Computed values

formula; space group; functional; C44 [GPa]; VRH Poisson's ratio; longitudinal sound speed in the polycrystalline material [km/s]; polycrystalline transverse sound velocity [km/s]; θ_D from elastic constants [K]
Hg2Zn5S6Te; R3m; DFT (LDA); 18.54; 0.365; 4.224; 1.947; 234.0
BaSc2Si2O8; P-3; SevenNet-l3i5 (machine-learned potential); 19.40; 0.340; 5.571; 2.745; 356.3
Mg₂ZnS₃; P3m1, trigonal; MACE-MPA-0 (machine-learned potential); 18.17; 0.334; 5.837; 2.915; 346.4
MgGa₃; Pm-3m, cubic; DFT-r2SCAN; 13.79; 0.384; 3.700; 1.605; 206.7